1. ordered Sr0.7Ca0.3 (No. 2): DFT-PBEsol DOS near E_F (about ±0.2 eV) 1.181 states/eV per atom, G_VRH 6.29 GPa, Young's modulus (Voigt–Reuss–Hill average) 16.36 GPa, Poisson's ratio (Hill) 0.300, longitudinal wave velocity of the polycrystalline aggregate 2.958 km s⁻¹, v_t (polycrystal) 1.580 km s⁻¹
2. AuAl (No. 129), (001) surface, 15.8 Å film: DFT-HSE06 DOS near E_F (about ±0.2 eV) 0.206 states/eV per atom
3. AuAg4, slab cut parallel to the (001) plane, about 10 Å thick ({100} on the underlying cubic axes), with Cu for the outermost Ag: DFT-PBEsol DOS near E_F (about ±0.2 eV) 0.252 states/eV per atom
4. Sc3PdO (I4/mcm), (100) surface, 9.0 Å film: DFT-PBEsol DOS near E_F (about ±0.2 eV) 0.945 states/eV per atom
5. Ir5RhAl6 (No. 65), (010) surface, 12.7 Å film: DFT-HSE06 DOS near E_F (about ±0.2 eV) 0.226 states/eV per atom
6. WNi2 (P6/mmm), (10-10) surface, 14.0 Å film: DFT (LDA) DOS near E_F (about ±0.2 eV) 0.842 states/eV per atom
7. HfPdZn4 (No. 123), (110) surface, 10.6 Å film: DFT-PBEsol DOS near E_F (about ±0.2 eV) 0.521 states/eV per atom
8. VCoSi (No. 186), (11-20) surface, 7.7 Å film: optB88-vdW DOS near E_F (about ±0.2 eV) 1.058 states/eV per atom
9. VCr4Al (No. 123), (101) surface, 10.9 Å film: DFT-r2SCAN (remark: doubtful) DOS near E_F (about ±0.2 eV) 0.631 states/eV per atom, spin polarization near the Fermi level 9.36 %, highest spin moment of any atom 2.885 μ_B
10. Ta3WMo2 (No. 123), (101) surface, 6.1 Å film: r2SCAN+SOC DOS near E_F (about ±0.2 eV) 0.804 states/eV per atom
11. La2Y3 (No. 166), (10-11) surface, 9.3 Å film: DFT-PBEsol DOS near E_F (about ±0.2 eV) 1.791 states/eV per atom
12. BaFe2Si2 (No. 139), (101) surface, 7.6 Å film: DFT-HSE06 DOS near E_F (about ±0.2 eV) 0.222 states/eV per atom, spin polarization near the Fermi level 11.79 %, highest spin moment of any atom 2.958 μ_B
13. Co2Pd2Ni (R3m), (11-20) surface, 3.9 Å film: DFT-HSE06 (remark: doubtful: the run may have ended in a false, metastable or unconverged electronic or spin state) DOS near E_F (about ±0.2 eV) 0.190 states/eV per atom, spin polarization near the Fermi level 40.03 %, highest spin moment of any atom 2.235 μ_B
14. SrLa5In4 (No. 123): r2SCAN+D3(BJ)-ATM+SOC DOS near E_F (about ±0.2 eV) 0.800 states/eV per atom
15. YSc2S3 (No. 164), (11-20) surface, 5.6 Å film: DFT-r2SCAN DOS near E_F (about ±0.2 eV) 0.550 states/eV per atom
16. La3CoAl3Sn2 (No. 189), (10-10) surface, 19.2 Å film: DFT-HSE06 DOS near E_F (about ±0.2 eV) 0.395 states/eV per atom